Simulation summary

Calculations on neutral Au on the La site (Au_La) in cubic Au1 Ca1 Cu1 La1 in F-43m, no. 216 (supercell of 32 atoms) with r2SCAN+SOC yield a density of states within about 0.4 eV of the Fermi level of 0.630 states/eV per atom.